DFT results

r²SCAN predicts that the Ir_Nb defect in ferroelectric lithium niobate (space group R3c) has a Bader charge on Ir for defect charge state q = -2 of 1.64 e.